{"compound": "interface joining the (111) face of fcc iridium to the (010) face of MnP-type PtSi", "system": "bottom-to-top order, 15:3 surface-cell match, maximum strain 2.9%, 4° twist between close-packed rows of successive crystals", "method": "LAK + Landauer transport", "remark": "the same calculation in r2SCAN missed its lab check on sharp joins of pure metals; an idealized interface", "RA product [fΩ m²]": 1.77, "⟨R⟩ for electrons impinging from the bottom Ir lead [%]": 82.8, "average electron reflection probability on incidence from the upper PtSi [%]": 28.3, "ballistic Landauer conductance per unit area [×10¹⁵ S/m²]": 0.3140}
{"compound": "a-InGaZnO (In:Ga:Zn = 3:1:2)", "system": "O atom (bonded to 3 In and 1 Zn at 1.98 to 2.17 Å), non-defective cell, melt-quench realization 6", "method": "DFT (r2SCAN)", "remark": "such values missed their lab check; a learned potential made the glass", "¹⁷O C_Q [MHz]": 1.05, "asymmetry parameter of the nuclear quadrupole interaction": 0.37}
{"compound": "Ru", "space_group": "P6₃/mmc, No. 194", "system": "close-packed steps, alternately of type A and type B, between (0001) terraces, vicinal (0 1 1̄ 12), 14.0 Å terraces, step height 1 ML, no reconstruction, avg. of 2 alternating steps", "method": "LDA on rescaled PBEsol geometries", "remark": "such dipoles came out smaller than the few measured ones", "electric dipole moment of one repeat length of step (positive for work function change ΔΦ < 0) [D]": 0.191}
{"compound": "a-HfO₂/a-SiO₂ stack", "system": "O atom (bonded to 1 Si at 1.63 Å and 1 Ti at 1.78 Å with an angle of 170°; bonded to the added Ti; 0.6 Å into the amorphous SiO2 from the interface) at Ti on Hf's site (charge 0; 0.4 Å into the amorphous HfO2 from the interface) in a stack", "method": "HSE06 ΔSCF", "remark": "atoms' shifts narrowly missed their lab check; one small model of the interface", "EB(O 1s, with defect) − EB(O 1s, same atom without defect) [eV]": -0.27}
{"compound": "the aqueous equilibrium [ZrCl2(H2O)6]²⁺ + Cl⁻ ⇌ [ZrCl3(H2O)4]⁺ + 2 H2O", "method": "r2SCAN-D4/SMD//B3LYP-D4 with no outer waters", "remark": "the same calculation in ωB97M-V/SMD missed its lab check; the method's mean absolute error on like measurements is 8.8 log units", "log10 of the stability constant at 25 °C": 10.5}
{"compound": "reaction CH₂FO⁺(g, rearranged) → HCHO⁺(g) + F(g)", "system": "parent molecule: fluoromethoxy radical", "method": "ωB97M-V//ωB97X-D3(BJ)", "remark": "not checked against measurements", "0 K dissociation energy [eV]": 5.46}
{"compound": "a-InGaZnO (In:Ga:Zn = 2:1:1)", "system": "O atom (bonded to 1 In and 3 Zn; 2.93 Å from the defect) at an O vacancy (charge 0; the missing O was bonded to 1 In, 1 Ga and 1 Zn; nearest metals Zn at 1.5 Å, Ga at 1.7 Å, In at 2.1 Å, Ga at 2.9 Å and Zn at 3.5 Å)", "method": "DFT (r2SCAN)", "remark": "such values missed their lab check; a learned potential made the glass", "¹⁷O C_Q [MHz]": -2.13, "asymmetry parameter of the nuclear quadrupole interaction": 0.52}
{"compound": "Re adatom on free-standing bicrystalline graphene with a pentagon-heptagon tilt boundary, θ = 21.8°", "method": "RPBE on r2SCAN+rVV10 geometries", "remark": "the same calculation in r2SCAN+rVV10 missed its lab check", "energy change from an adatom on the pristine sheet to the most stable site [eV]": -0.44, "transition-state energy for passing through the sheet, relative to an adatom on the pristine sheet [eV]": 2.01}